First-principles data

YLuNb2O8 in I-4; PBEsol (remark: doubtful: the cell and its end members may not have kept one structure); energy of mixing from YNbO4 and LuNbO4 in the I41/a structure: 0.691 meV/atom